Calculated properties

crystal & space group & theory & result \\
\hline
NiP$_4$O$_{11}$ & P2$_1$/c, No. 14 & HSE06 & maximum magnitude of the atomic-sphere moment μ(Ni) 1.76 Bohr magnetons \\
Cs$_3$CaNp$_2$O$_9$ & P$\bar{3}$m1, No. 164 & HSE06 & maximum magnitude of the atomic-sphere moment μ(Np) 1.00 Bohr magnetons \\